With HSE, we obtain for TlBiCl6 (thallium bismuth chloride) in C2/m, monoclinic a theoretical minimum direct band gap of 2.71 eV.

Calculations on LaBi3O6 (lanthanum bismuth oxide) in P2/c, monoclinic with r²SCAN yield a theoretical minimum direct band gap of 2.13 eV.

Calculations on PbGeP2S6 in P21, monoclinic with HSE06+D3 yield a theoretical minimum direct band gap of 2.81 eV, a crystallographic density Dx of 4.06 g/cm3 and a formation energy ΔEcp relative to the most competing phases of 16 meV/atom.

With r²SCAN, we obtain for NpO3 in R-3c a theoretical minimum direct band gap of 1.75 eV.